DFT results

formula; space group; functional; result
Nb₂Ni₃Ge; P6₃/mmc; r2SCAN; incompressibility 214 GPa
LuZn3GaO6; R3m; r2SCAN; "magnitude of CQ(Ga) 26.4 MHz; max. NQR freq. (Ga) 13.2 MHz"
V₂Co₉Ga; P4/mmm; r2SCAN; "volume scaling exponent of the magnetic moment 1.66; B 204 GPa"
Tl₃Cd₂VF₉; P-3m1; r2SCAN+U; "convex hull distance ΔE_hull 23 meV atom⁻¹; calculated density 7.21 g/cm^3; formation energy with SOC -2.338 eV/atom"